compound & symmetry & system & method & remark & classical electron trapping barrier from configuration-coordinate potential energy curves, defect charge -1 before capture [eV] & Marcus-theory energy barrier to electron capture, initial charge -1 [eV] \\
\hline
4H-SiC & P63mc & S on Si's site, on the quasi-cubic site of Si, net spin 1 μB at charge -1 and 0 μB at charge -2 & HISS & such barriers missed their lab check, and real ones can be far lower & 0.03 & 0.03 \\